{"compound": "gas-phase dissociative ionization e⁻ + Mn(MeCp)(CO) → Mn(CO) + MeCp⁺ + 2 e⁻", "method": "PBE0-D3(BJ)//ωB97X-D3(BJ)", "remark": "not checked against measurements; a ground state's spin is unsure; a ligand is only loosely held, with no true bond", "thermochemical threshold E_th(0 K) [eV]": 11.17}
{"compound": "perovskite CaTiO3", "system": "(001) film at -2% biaxial strain, space group Pm, pseudocubic axes a ≤ b", "method": "LDA", "remark": "not checked against measurements", "a-axis lattice constant [Å]": 3.692, "b lattice parameter [Å]": 3.692, "c-axis length [Å]": 3.835, "unit-cell volume per formula unit (V/Z) [Å^3]": 52.26, "mean bridging-anion bond angle between neighbouring octahedra [deg]": 152.1, "max. cell-angle deviation from 90° [deg]": 1.1}
{"compound": "polar dissociation of an isolated GaFCl2 molecule to GaFCl⁺ and Cl⁻ by electron impact", "method": "r²SCAN-D4//ωB97X-D3(BJ)", "remark": "not checked against measurements", "thermochemical threshold E_th(0 K) [eV]": 9.27}
{"compound": "amorphous In-Ga-Zn oxide (In:Ga:Zn = 5:1:3)", "system": "Zn atom (neighbours O at 1.89, 1.94, 1.99 and 2.02 Å; nearest metal Ga at 3.05 Å; 3.98 Å from the defect) at an O vacancy (charge +2; the missing O was bonded to 3 In and 1 Zn; nearest metals Zn at 2.1 Å, In at 2.5 Å, In at 2.8 Å, In at 2.9 Å and Zn at 3.2 Å)", "method": "r²SCAN", "remark": "not checked against measurements; a learned potential made the glass; includes a lasting rearrangement of the glass; without the cell's charged background, about 0.2 eV higher per unit of positive charge; with the core hole its sign may differ", "initial-state ΔBE(Zn 1s) vs. the Zn mean in the defect-free film [eV]": -0.02, "Zn 1s binding energy shift in the initial-state approximation, relative to the same atom without the defect [eV]": -0.32}
{"compound": "zincite (ZnO)", "system": "Zn-site Li (LiZn), net spin 1 μB at charge 0 and 0 μB at charge -1", "method": "HSE", "remark": "this level is far from its measurements", "configuration-coordinate difference ΔQ between the q = 0 and q = -1 equilibrium geometries [amu^½ Å]": 2.57, "maximum ionic displacement between the 0 and -1 charge states [Å]": 0.31}
{"compound": "amorphous In-Ga mixed oxide with a molar In-to-Ga ratio of 3:1", "system": "O atom (bonded to 2 In and 1 Ga at 1.85 to 2.22 Å), defect-free, quenched sample 2", "method": "HSE06 on r²SCAN geometries", "remark": "such values missed their lab check; a learned potential made the glass", "¹⁷O quadrupole coupling constant (C_Q) [MHz]": -4.88}
{"compound": "InGaZnO4", "space_group": "P2/m, #10", "system": "Zn–Zn complex (ZnGa–ZnGa), Ga and Zn ordered in rows, charge +1, spin 3/2, about Cs symmetry, nucleus: In with 6 O at 2.15 to 2.23 Å, 6.59 Å from the atom with the most spin", "method": "DD-PBE0 on HSE06 geometries", "e²Qq/h of ¹¹⁵In [MHz]": 181, "spin density integrated over the atom's Voronoi cell [electrons]": -0.001}
{"compound": "gas-phase reaction ScCl3(NH2Me) → ScCl3 + MeNH2", "method": "CCSD(T)//PBE0-D3(BJ)", "remark": "not checked against measurements", "reaction enthalpy for bond cleavage at 298 K [kJ mol⁻¹]": 177.7}
{"compound": "gas-phase dissociation Si(iPr)F2 → SiF2 + iPr", "method": "ωB97M-V//ωB97X-D3(BJ)", "remark": "not checked against measurements", "bond dissociation energy at 0 K [eV]": 1.30}
{"compound": "Ta_Pt defect 1.0 Å beneath the Si-terminated (011) surface of PtSi", "system": "axes b < a < c", "method": "BEEF-vdW on rescaled rev-vdW-DF2 geometries", "remark": "the same calculation in rev-vdW-DF2 missed its lab check on pure metals", "reaction energy ΔE for host + Ta(s) → Ta-substituted host + Pt(s) [eV]": 1.61, "ΔE_seg (this site minus the equivalent site at 4.0 Å depth) [eV]": 0.54}
{"compound": "an O vacancy in a stack of amorphous ZrO2 between Pt(111) electrodes", "system": "2.1 Å from the electrode's outer plane at interface 2, at a site bonded to 1 Pt + 3 Zr, 9.9×10¹³ per cm²", "method": "r²SCAN", "remark": "one site in one model; includes a wider rearrangement of the stack; not checked against measurements", "formation energy at the metal gate Fermi level, chemical potential from O2 molecules [eV]": 2.59, "ΔE(O at this site → O interstitial inside the metal electrode), negative if downhill [eV]": 3.50, "ΔE for O transfer from this site to the nearest interface (negative = exothermic) [eV]": 1.30}
{"compound": "pristine Ru(0001)", "system": "O atom (bonded to C and Si) of intact adsorbed Si(OEt)4, coverage 0.99 per nm²", "method": "r²SCAN+rVV10", "d_O-C [Å]": 1.43, "d_O-Si [Å]": 1.63, "vertical distance above the highest heavy atom of the adsorbate-free surface [Å]": 4.5}
{"compound": "β-Si3N4(0001) with NH2 and NH coverages of 6.0 and 6.0 nm⁻²", "system": "band of the antisymmetric N-H stretch of weakly hydrogen-bonded NH2 bonded to Si (5 modes per cell) at the reacting site before the step Mo(CO)6 → Mo(CO)5* + CO, 1.5 nm² cell", "method": "GGA-PBEsol", "average length of the stretching bonds [Å]": 1.023}
{"compound": "the gas-phase ion-pair formation e⁻ + SiMe2(NHMe) → SiMe2⁻ + NHMe⁺ (rearranged) + e⁻", "method": "PBE0-D3(BJ)//ωB97X-D3(BJ)", "remark": "not checked against measurements", "thermochemical threshold E_th(0 K) [eV]": 8.78}
{"compound": "bare Si(100), with buckled dimers (p(2×2)) versus amorphous Al2O3 with 7.2 OH per nm²", "system": "initial uptake of GeCl4 with no inhibitor, precursor at 10 Pa", "method": "transition-state theory on HSE06-D3(BJ)//r²SCAN+rVV10 (no better than guessing on published processes)", "remark": "r2SCAN+rVV10 missed its lab check on sticking probabilities; first steps on ideal surfaces, not a film's selectivity; one patch of a glass that a learned potential made; the slab has a lower form; this approach missed its lab check on selectivity; uptake on bare Si may be too low", "log10 of the ratio of the uptake rate on bare Si to that on Al2O3 at 400 °C": -0.1, "log10 of the ratio of the uptake rate on bare Si to that on Al2O3 at 500 °C": 0.0, "log10 of the ratio of the uptake rate on bare Si to that on Al2O3 at 600 °C": 0.1}
{"compound": "*CH3Cl → *CH3 + *Cl on C54-TiSi2(111) (Si-terminated)", "method": "harmonic transition-state theory on r²SCAN+rVV10//rev-vdW-DF2", "remark": "the same calculation in rev-vdW-DF2 missed its lab check on barriers", "log10(k_f/s⁻¹) at 200 °C": 2.2, "log10(k_f/s⁻¹) at 300 °C": 4.1, "log10(k_f/s⁻¹) at 400 °C": 5.4, "log10(k_rev/s⁻¹) at 300 °C, per site at unit coverages": -7.7, "base-10 logarithm of the reactive sticking coefficient at 300 °C": -8.4}
{"compound": "the gas-phase reaction MoCl5(AsH3) → MoCl5 + AsH3", "method": "CCSD(T)//PBE0-D3(BJ)", "reaction enthalpy for bond cleavage at 298 K [kJ mol⁻¹]": 46.8}
{"compound": "(110)-oriented ZnF2 surface", "system": "reaction Zn(NMe2)* + F* → Zn vacancy + ZnF(NMe2)(g) at a top Zn atom (originally bonded to 5 F), 1.65 nm² cell", "method": "rev-vdW-DF2//r²SCAN+rVV10", "remark": "not checked against measurements", "energy to desorb the etch product [eV]": 2.71}
{"compound": "gaseous HfCpMe3", "system": "name: (cyclopentadienyl)trimethylhafnium", "method": "binary-encounter-Bethe (BEB) theory on Hartree-Fock orbitals with an ωB97M-V threshold", "remark": "not checked against measurements; Hartree-Fock's electronic state may differ from DFT's", "rate coefficient for ionization by electron impact (Maxwell–Boltzmann distribution, k_BT_e = 2 eV) [m³/s]": 8e-16, "rate coefficient for ionization by electron impact (Maxwell–Boltzmann distribution, k_BT_e = 3 eV) [m³/s]": 5.8e-15, "rate coefficient for ionization by electron impact (Maxwell–Boltzmann distribution, k_BT_e = 5 eV) [m³/s]": 3.5e-14, "rate coefficient for ionization by electron impact (Maxwell–Boltzmann distribution, k_BT_e = 10 eV) [m³/s]": 1.7e-13}
{"compound": "monoclinic HfO2", "system": "Sn–Mg complex (SnHf–MgHf), charge 0, atom: O with 1 O at 1.49 Å, 1 Mg at 2.06 Å and 1 Hf at 2.20 Å, 2.1 Å from the defect", "method": "r²SCAN", "QTAIM atomic charge of O in the ground state [e]": -0.74, "change in O Bader charge relative to the perfect crystal [e]": 0.55}
{"compound": "adsorbed BF3 on unpassivated Si(100) with a p(2×2) buckled-dimer reconstruction", "system": "coverage 0.85 per nm², intact", "method": "r²SCAN+rVV10", "remark": "this method missed its lab check; at best metastable, as a reacted form is lower in r2SCAN+rVV10", "ΔE_ads (negative means binding) [eV]": -0.34}
{"compound": "non-crystalline In–Ga–Zn oxide with [In]:[Ga]:[Zn] = 2:1:1", "system": "O atom (neighbours Ga at 1.96 Å (which has 5 O), In at 2.03 Å (5 O), In at 2.18 Å (5 O), In at 2.35 Å (6 O)), defect-free, quenched sample 1, 1 eV broadening, energy scale calibrated to ZnO's measured peak", "method": "LAK with a full core hole on r²SCAN geometries", "remark": "such values missed their lab check; a learned potential made the glass", "E_peak (O K-edge XAS, peak 5 of 5) [eV]": 543.1}
{"compound": "L12 TiRh3", "system": "r2SCAN structure", "method": "LAK + Boltzmann transport with a constant mean free path", "remark": "the same calculation in r2SCAN missed its lab check", "Hall carrier density at 295 K from the absolute value of the average Hall coefficient [×10²² cm⁻³]": 4.55, "μ_H/λ at 295 K (mean free path λ in nm) [cm² V⁻¹ s⁻¹]": 1.89}
{"compound": "TiN", "space_group": "Fm-3m, #225", "system": "free-standing (111) slab, 1.83 nm thick,, 15 atomic layers, both faces Ti-terminated", "method": "PBEsol on rescaled r²SCAN geometries", "remark": "this method missed its lab check on elements' work functions", "work function [eV]": 4.58}
{"compound": "Rh(acac) + SiH2Cl2 → Rh(SiH2Cl)(acac)Cl (oxidative addition, gas phase)", "system": "acac: acetylacetonate", "method": "ωB97X-D3(BJ)", "remark": "a ground state's spin is unsure", "Hirshfeld atomic charge on rhodium in reactant 1 [e]": 0.36}
{"compound": "gaseous GaMe(NHMe)", "system": "name: methyl(methylamido)gallium", "method": "binary-encounter-Bethe (BEB) theory on Hartree-Fock orbitals with an ωB97M-V threshold", "remark": "not checked against measurements", "electron-impact total ionization cross section (TICS) at 8 eV [Å²]": 0.105, "electron-impact total ionization cross section (TICS) at 10 eV [Å²]": 0.473, "electron-impact total ionization cross section (TICS) at 12 eV [Å²]": 1.07, "electron-impact total ionization cross section (TICS) at 15 eV [Å²]": 2.09, "electron-impact total ionization cross section (TICS) at 20 eV [Å²]": 4.56, "electron-impact total ionization cross section (TICS) at 30 eV [Å²]": 7.97}
{"compound": "asymmetric 45.0° grain boundary (4 -4 1)/(-1 -14 10) (Σ99) in CsCl-type RuAl", "method": "LAK + Landauer transport", "remark": "the same calculation in r2SCAN missed its lab check on pure metals' clean boundaries", "area-normalized resistance [fΩ m²]": 1.51, "mean electron reflectance [%]": 67.3, "ballistic Landauer conductance per unit area [×10¹⁵ S/m²]": 0.4448}
{"compound": "Cl occupying the oxygen site in a-Ga2O3", "system": "at an O site originally bonded to Ga at 1.90 Å, Ga at 1.90 Å, Ga at 1.98 Å", "method": "r²SCAN", "remark": "a learned potential made the glass; not checked against measurements; one site in one model", "transition level ε(+/−) measured down from the CBM [eV]": -0.46}
{"compound": "half-Heusler MgCuSn", "system": "r2SCAN structure", "method": "r²SCAN", "ρ₀ × λ, isotropic constant electron mean free path [×10⁻¹⁶ Ω m²]": 10.7}
{"compound": "gaseous Ir(EtCp)2", "system": "name: bis(ethylcyclopentadienyl)iridium", "method": "ωB97M-V//ωB97X-D3(BJ)", "ΔE_relax (cation, neutral geometry → cation geometry) [eV]": -0.89}
{"compound": "breaking of the silicon-hydrogen bond in SiH2(GeH3)-H (a molecular model of SiGe) by the F⁻ ion in water", "system": "3 further explicit waters, etchant at 1 mol/L, associative path", "method": "ωB97M-V/C-PCM//B3LYP-D4", "remark": "this method missed its lab check", "Gibbs free energy of the reactant complex relative to the separated reactants at 25 °C [kJ mol⁻¹]": 42.3, "activation free energy from the separated reactants to the first transition state (Si–F bond formation) at 25 °C [kJ mol⁻¹]": 47.1, "relative Gibbs energy of the intermediate adduct (25 °C, separated reactants taken as zero) [kJ mol⁻¹]": 36.5, "G(TS2) − G(separated reactants) for the Si–H bond-breaking and H-transfer step at 25 °C [kJ mol⁻¹]": 112.5, "Gibbs energy ΔG of the post-reactive complex relative to the reactants at infinite separation (25 °C) [kJ mol⁻¹]": -33.4}
{"compound": "Ge(110) with H termination away from the reaction site", "system": "reaction AsH3(g) → AsH2* + H* (dissociative adsorption) at two bonded surface atoms (bare Ge and bare Ge), 1.36 nm² cell", "method": "r²SCAN+rVV10", "remark": "not checked against measurements", "reactant adsorption energy (negative if bound) [eV]": -0.66, "energy of reaction, from isolated reactants to product [eV]": -1.83}